When RbCl2 [I4/mmm] is calculated with HSE06, the calculated smallest direct gap is 3.540 eV.